Computed values

Formula  Symmetry  measured  Theory  E$_f$ [eV atom⁻¹]
stannic fluoride  Ccce  SnF4 (I4/mmm): formation enthalpy -1188 kJ/mol (298.15 K)  r2SCAN+rVV10  -2.6
ULi$_2$S$_3$  C2/m  -  HSE06  -1.7